First-principles data

According to DFT-r2SCAN, Fe2Ta2Te5Se in Pm has a magnetic moment of 0.5 Bohr magnetons per atom.
According to SCAN, HfAuAl in P-6m2 has a density of electronic states g(E) within roughly 0.2 eV on either side of the Fermi level of 0.465 states/eV per atom and a mean carrier speed at the Fermi energy of 5.348 10⁵ m/s.
At the PET-OMat-S (machine-learned potential) level, TiCr2 in Fd-3m (+1% uniaxial strain along [111]) shows an energy relative to the unstrained structure of 0.732 meV atom⁻¹ and a uniaxial stress σ (positive in tension) of 1.800 GPa.
At the DFT-HSE06 level, L12 Fe3Ga in Pm-3m (+1% biaxial strain in the (001) plane) (remark: without LO-TO splitting) shows a highest Γ-point phonon frequency of 292 1/cm.
According to SevenNet-l3i5 (machine-learned potential), TiZnGe in P-6m2 has a formation energy of -0.3 eV atom⁻¹.
At the rev-vdW-DF2 level, zinc-blende MgTe (remark: without LO-TO splitting) shows a highest Γ-point phonon frequency of 233 1/cm. Experiment gives MgTe (phase not stated) a zone-centre TO phonon of 235 cm⁻¹ (300 K, Raman spectroscopy).
At the DFT-PBEsol level, Al3ZnP2 in C2/m shows a density ρ of 3.516 g/cm3, an average nearest-neighbour interatomic distance of 2.511 Å, a cell parameter a of 22.42 Å, a unit-cell edge length b of 3.249 Å, a unit cell dimension c of 5.575 Å and a conventional unit-cell parameter β of 104.3 degrees.
According to r²SCAN+SOC, SrZnP in C2/m has a volume of 24 Å³/atom.
According to HSE03, TaTiHf4Si4 in P4/m has a calculated band gap Eg of 0.0 eV.
At the DFT-PBEsol level, MnRuAl in P4/nmm (on the lattice of MnFeAl) (remark: without LO-TO splitting) shows a highest Γ-point phonon frequency of 438 1/cm.
According to PET-OMAD-S+D3(BJ) (machine-learned potential), Mg2CdZnO4 in I-42m has a stiffness matrix element C44 of 53.45 GPa, a ν_VRH of 0.376, a vL (polycrystal) of 5.961 km s⁻¹, a polycrystalline transverse sound velocity of 2.659 km s⁻¹ and an elastic Debye temperature θD of 384.1 K.
At the DFT (LDA) level, RbCuTe in P-6m2 (on the lattice of KCuTe) shows a calculated band gap Eg of 0.8 eV.